According to GGA-PBEsol, Ga substituting for Zr in monoclinic ZrO2 (space group P21/c) (1 in 8) (remark: doubtful) has a total magnetization of the cell of 0.646 μB and a highest spin moment of any atom of 0.165 μB.
At the r²SCAN level, a neutral sulfur monovacancy (next to 1 Ca and 5 Pb) in CaPb4S5 (space group I4/m, #87) (30-atom supercell, elemental reference states) shows a formation energy E_f of 2.8 eV.